Calculated properties

Compound	System	Method	Remark	Result
clean wurtzite ZnO(10-10)	ordered monolayer of the phosphonic acid C2H7O3P (R-PO(OH)2 → RPO3H* + H*, R = ethyl, H* on a surface anion), 3.98 molecules per nm², 2 per cell	r2SCAN+rVV10 on rev-vdW-DF2 geometries	not checked against measurements; a proton has passed between the heads, so the equation gives their average form	ΔE_rxn per molecule (vs uncoated surface + gas, negative if favourable) -3.28 eV
amorphous Ga-Zn oxide (Ga:Zn = 1:2)	O atom (bonded to 1 Ga and 3 Zn; 3.41 Å from the defect) at interstitial H (charge +1; as a hydroxyl; nearest metals Zn at 2.3 Å, Zn at 2.4 Å, Ga at 2.5 Å, Zn at 2.8 Å and Zn at 3.0 Å)	HSE06 on r2SCAN geometries	such values missed their lab check; a learned potential made the glass	oxygen-17 quadrupolar coupling C_Q -3.80 MHz